BiGaO3 [Pmc21] / r²SCAN / static dielectric constant ε0 49.6
BaCaAuSb [F-43m] / r2SCAN and r2SCAN+rVV10 / static dielectric constant ε0 32.8
AgMnPdO4 [Imma] / r2SCAN+U and HSE06 / static dielectric constant ε0 12.8
BaPbSi2O6 [Cmcm] / r²SCAN / static dielectric constant ε0 9.6
Ba2As6O11 [P1] / r²SCAN / static dielectric constant ε0 11.9
SrFe(CO3)2 [P-1] / r2SCAN+U and HSE06 / static dielectric constant ε0 10.1
Y2MgPdO6 [P21/c] / r²SCAN / static dielectric constant ε0 15.9
Rb2NaMnO4 [P21/m] / r2SCAN+U and HSE06 / static dielectric constant ε0 7.7
BaIn2O4 [P21/m] / r²SCAN / static dielectric constant ε0 12.5
Y2MgS4 [Cmc21] / r²SCAN / static dielectric constant ε0 16.6
CHKN4O [P21/c] / r2SCAN and r2SCAN+rVV10 / static dielectric constant ε0 4.3
CeH2CP2O6 [C2/m] / r2SCAN+U / static dielectric constant ε0 10.0
Ca2LaBiO6 [R-3] / r²SCAN / static dielectric constant ε0 15.8
FeCrO4F [C2/c] / r2SCAN+U and HSE06 / static dielectric constant ε0 12.4
Sr5(BO3)3Cl [C2221] / r²SCAN / static dielectric constant ε0 9.6
čejkaite (Na4UO2(CO3)3) [Cc] / r²SCAN / static dielectric constant ε0 6.9
Zn2MoO4(SeO3) [P21] / r²SCAN / static dielectric constant ε0 8.7
AgPS2 [C2/c] / r²SCAN / static dielectric constant ε0 9.4
Mg3Cr2O8 [C2221] / r2SCAN+U and HSE06 / static dielectric constant ε0 11.4
KBi2CuS4 [Cmc21] / r²SCAN / static dielectric constant ε0 94.2
Cd2Ru(CN)6 [P-31m] / r²SCAN / static dielectric constant ε0 6.8
Be2Ge2AsP3 [C2] / r²SCAN / static dielectric constant ε0 11.1
LiMoO2(PO4) [P21/c] / r²SCAN / static dielectric constant ε0 9.4
Ba4Mg(CN2)4F2 [P21/c] / r²SCAN / static dielectric constant ε0 11.3
BiNi2InO6 [R3] / r2SCAN+U and HSE06 / static dielectric constant ε0 11.8
kieserite-type NiSeO4·H2O / r2SCAN+U and HSE06 / static dielectric constant ε0 5.9
Ca(PF6)F [P-1] / r²SCAN / static dielectric constant ε0 5.8
HoOCl [P4/nmm] / r²SCAN / static dielectric constant ε0 15.7
Sr3CoRuO6 [C2/c] / r2SCAN+U and HSE06 / static dielectric constant ε0 12.8
SrCaLaSbO6 [Pc] / r²SCAN / static dielectric constant ε0 16.9
BaSbF5 [Pbcm] / r²SCAN / static dielectric constant ε0 7.7
alpha-Hg3S2Cl2 [I213] / r2SCAN and r2SCAN+rVV10 / static dielectric constant ε0 12.6